DFT results

- corundum (Al$_{2}$O$_{3}$), vanadium on the Al site, spin magnetic moments of 0 and 1 μB in charge states +2 and +1, respectively: r2SCAN meta-GGA (remark: such energies were too low in their lab check) vertical PL energy, conduction band electron captured by the defect at q = +2 4.87 eV, vertical electron photoionization energy of the defect in charge state +1 7.09 eV, E$_{em}$^vert (h⁺ capture, initial q = +1) 0.06 eV, Franck-Condon photoionization energy for hole release from charge +2 2.28 eV
- monoclinic HfO2 [P21/c], Sc on Hf's site next to W on Hf's site, charge +2, spin 1/2, about C1 symmetry, nucleus: O with 2 Hf at 2.14 to 2.25 Å and 1 Sc at 2.18 Å, with the most spin: HSE06 hybrid DFT isotropic hyperfine interaction with the oxygen-17 nucleus -44.8 MHz, ¹⁷O anisotropic hfi parameter (A∥ − a)/2 -124 MHz, e²qQ/h for ¹⁷O -14.8 MHz, EFG asymmetry parameter η 0.09, Voronoi spin population of the atom 0.844 electrons, atomic s spin population ρ$_{s}$ (PAW sphere) 0.012 electrons
- α-cristobalite SiO$_{2}$(101) slab bearing 4.9 single silanols (≡Si-OH) per square nanometer of surface, band of the Mo-O stretch of O bonded to Mo (one mode per cell) at the reacting site before the step O-MoOCl3* + H2S → O-MoOCl2(SH)* + HCl (earlier: MoOCl4 binds at O-H and loses Cl as HCl), simulation cell of 1.6 nm²: DFT (PBEsol) (remark: such values missed their lab check in r2SCAN+rVV10) harmonic vibrational frequency 1038 1/cm
- interstitial Cs in p-OSG (SiCOH), CH3/Si = 2/3, E$_{F}$ halfway between the valence and conduction band edges: r2SCAN+rVV10 on r2SCAN geometries (remark: not checked against measurements; the glass is a bond-switching model) most stable charge state 1 e
- a-InGaZnO (In:Ga:Zn = 2:1:3), Ga atom (bonded to 4 O; 3.20 Å from the defect) at an O vacancy holding one H (charge +1; as H on metal; the missing O was bonded to 1 In, 1 Ga and 1 Zn; nearest metals Zn at 1.9 Å, In at 2.2 Å, In at 3.0 Å, Zn at 3.1 Å and Zn at 3.1 Å): r2SCAN meta-GGA (remark: such values missed their lab check; a learned potential made the glass; includes a lasting rearrangement of the glass) gallium-71 quadrupolar coupling C_Q 13.8 MHz, EFG asymmetry parameter η 0.58
- amorphous In-Ga-Zn oxide (In:Ga:Zn = 4:1:1), Zn atom (bonded to 4 O; 3.07 Å from the defect) at interstitial H (charge +1; as a hydroxyl; nearest metals Ga at 2.7 Å, Ga at 2.7 Å, In at 2.8 Å, In at 2.8 Å and In at 3.0 Å): r2SCAN meta-GGA (remark: not checked against measurements; a learned potential made the glass; without the cell's charged background, about 0.2 eV higher per unit of positive charge; with the core hole its sign may differ) initial-state contribution to the Zn 1s binding energy shift from the average over Zn atoms in the defect-free film -0.16 eV, initial-state chemical shift of the Zn 1s XPS binding energy from the same atom's defect-free value 0.04 eV
- a-InGaZnO (In:Ga:Zn = 5:1:6), O atom (bonded to 2 In and 2 Zn at 1.99 to 2.47 Å), quenched structure 6, no defects: HSE06 on r2SCAN geometries (remark: such values missed their lab check; a learned potential made the glass) electric quadrupole coupling constant C_Q of the O-17 nucleus 3.38 MHz
- cubic ZrC [Fm$\bar{3}$m, cubic], (111)[11$\bar{2}$] shear loading, all other σ$_{ij}$ = 0: r2SCAN meta-GGA (remark: past the first instability in r2SCAN) stored elastic energy under 17.5% shear deformation 219.6 meV/atom, stored elastic energy under 21% shear deformation 311.4 meV/atom, stored elastic energy under 24.5% shear deformation 415.7 meV/atom, stored elastic energy under 28% shear deformation 530.5 meV/atom, stored elastic energy under 31.5% shear deformation 654.1 meV/atom, stored elastic energy under 35% shear deformation 784.5 meV/atom
- grain-boundary Ge in fcc Ir, S11 (113)[1$\bar{1}$0] symmetric tilt boundary, 0.86 nm² per solute atom: DFT (PBEsol) (remark: the same calculation in r2SCAN missed its lab check) energy change on moving the solute from a substitutional site in bulk Ir to the most stable segregation site -0.58 eV
- amorphous Ga-Zn oxide (Ga:Zn = 5:1), Ga atom (bonded to 5 O; to 6 O without the defect; 3.96 Å from the defect) at an O vacancy (charge 0; the missing O was bonded to 2 Ga and 1 Zn; nearest metals Zn at 1.6 Å, Ga at 1.7 Å, Ga at 1.7 Å, Ga at 3.2 Å and Ga at 3.7 Å): r2SCAN meta-GGA (remark: such values missed their lab check; a learned potential made the glass) gallium-71 quadrupolar coupling C_Q -20.0 MHz, EFG asymmetry parameter η 0.58
- OH-terminated amorphous InGaZnO$_{4}$ (6.9 OH nm⁻²), Zr atom (in C6H16N2Zr; bonded to 2 N, and to 2 O of the surface) of the adsorbed product of the step O-H* + O-Zr(NEtMe)3* → (O)2Zr(NEtMe)2* + HNEtMe (earlier: Zr(NEtMe)4 binds at O-H and loses NEtMe as HNEtMe), θ = 0.86 nm⁻²: HSE06 ΔSCF on r2SCAN+rVV10 geometries (remark: its lab check passed, but had no case like this; one small patch, and a learned potential made the glass; the surface is metastable, as it has a lower form; its calibration, in a metal, may not carry over; the product may have lower forms; less sure for a transition metal in a compound) BE(Zr 3d5/2) relative to E$_{vac}$ of the surface prior to adsorption (single-line experimental calibration) 185.26 eV
- clean C54-TiSi$_{2}$(001), C atom (bonded to 3 H and Si; one of 3 alike) of intact adsorbed SiMe3(OMe), θ = 0.64 nm⁻²: RPBE ΔSCF on r2SCAN+rVV10 geometries (remark: its lab check passed, but had no case like this; the thin slab distorts; the surface is metastable, as it has a lower form; at best metastable, as a reacted form is lower; a bond of the surface opens; the hole is probably overscreened in this small cell) C 1s binding energy (referenced to the Fermi level, calibrated to one measured line) 284.94 eV
- an O vacancy near the interface of amorphous ZrO2 on amorphous Al2O3, 0.6 Å into the amorphous ZrO2 from interface 1, total charge 0, reaction: the O vacancy + H2 → 2 H on its cations: HSE06 hybrid DFT (remark: one path at one site in one model; the H2 is bound to the site; an end point may not be fully relaxed; more than one step, with one saddle converged; not checked against measurements) E$_{a}$,rev 1.18 eV
- amorphous indium-zinc oxide (1:5 In:Zn), In atom (neighbours O at 2.02, 2.08, 2.20, 2.24, 2.26 and 2.49 Å; nearest metal Zn at 2.85 Å; 2.74 Å from the defect) at interstitial H (charge +1; as a hydroxyl; nearest metals Zn at 2.4 Å, Zn at 2.4 Å, Zn at 2.6 Å, Zn at 2.6 Å and In at 2.7 Å): r2SCAN meta-GGA (remark: not checked against measurements; a learned potential made the glass; without the cell's charged background, about 0.2 eV higher per unit of positive charge; with the core hole its sign may differ) initial-state contribution to the In 1s binding energy shift from the average over In atoms in the defect-free film -0.15 eV, initial-state chemical shift of the In 1s XPS binding energy from the same atom's defect-free value 0.19 eV
- tetragonal NbAl$_{3}$ [I4/mmm, tetragonal], TiAl3-type (D022) structure, pulled in tension along [001] under a constant hydrostatic tension of 2 GPa, other stresses allowed to relax, stress and strain zeroed at the hydrostatic state: r2SCAN meta-GGA (remark: past the first instability in r2SCAN) lowest normal-mode frequency of a small supercell at tensile strain ε = 17.5% (centre-of-mass translations omitted, negative for an unstable mode) -1.68 THz, lowest normal-mode frequency of a small supercell at tensile strain ε = 20% (centre-of-mass translations omitted, negative for an unstable mode) -2.70 THz
- added Mo atom in a-TeO$_{2}$, total charge +5, E$_{F}$ halfway between the band edges, sample mean over cells with the metal at each cell's lowest-energy site: PBEsol on r2SCAN geometries (remark: not checked against measurements; a learned potential made the glass) solution energy with respect to elemental bulk Mo -0.71 eV, solution energy relative to a free molybdenum atom -7.83 eV